DFT results

According to r2SCAN with HSE06 band edges, a film of PtRe on a-HfSiO₄ (remark: a learned potential made the glass; doubtful) has a p-SBH of 3.90 eV.
At the r2SCAN+rVV10 with HSE06 band edges level, a Pm3̄m RbMnF₃(110)/F4̄3m AlAs(110) stack shows a valence band discontinuity ΔEv (positive if higher in RbMnF₃) of -2.72 eV and a conduction band discontinuity ΔEc (positive if higher in RbMnF₃) of 0.784 eV.
According to r2SCAN+rVV10, R-3m RbHoO2(0001) on P42/mnm SnO2(101) has a W_sep of 0.632 J/m^2, a d_min (film–substrate) of 2.97 angstrom and an interface dipole of -4.18 eV.
According to r2SCAN+rVV10, the Fm3̄m Rh(110)/P6₃/m Nb₃Te₄(101̄0) interface has a W_sep of 2.99 J/m^2, a d_min (film–substrate) of 2.59 angstrom and a work function difference (Rh minus Nb₃Te₄) of 0.863 eV.